Calculated properties

Ir7NiSn4 (C2/m) was studied in DFT-PBEsol, where its formation energy equals -0.02 eV/atom.
CeHg3 (P63/mmc) was studied in DFT-HSE06 (remark: doubtful: it includes the strain energy of another functional's geometry), where its formation energy equals -0.61 eV/atom.
Within rVV10, NiTaTe2 (Pmna) is found to have a formation energy of -0.30 eV/atom.
Within TM, Cu2HgIn2S5 (Cm) (remark: doubtful: it includes the strain energy of another functional's geometry) is found to have a formation energy of -0.39 eV/atom.
N3Sc2Y (Cmcm) was studied in DFT-PBEsol, where its formation energy equals -1.83 eV/atom.
Within DFT-r2SCAN, PS2Sc4Te (Imma) is found to have a formation energy of -1.71 eV/atom.
Within DFT (LDA), HSe2V (R3m) (remark: doubtful: it includes the strain energy of another functional's geometry) is found to have a formation energy of -0.65 eV/atom.
Within r2SCAN+SOC, CaRh4Sn2Y (P-6m2) (remark: doubtful: it includes the strain energy of another functional's geometry) is found to have a formation energy of -0.66 eV/atom.
PtZn3 (I4/mmm) was studied in DFT-r2SCAN, where its formation energy equals -0.44 eV/atom.
Within DFT-r2SCAN, CoTeS (P3m1) (remark: doubtful: it includes the strain energy of another functional's geometry) is found to have a formation energy of -0.23 eV/atom.
Within r2SCAN+SOC, Ti4C3Bi (R-3m) is found to have a formation energy of -0.81 eV/atom.
Within DFT-HSE06, Ag2Cu3IrNi (Cm) is found to have a formation energy of 0.29 eV/atom.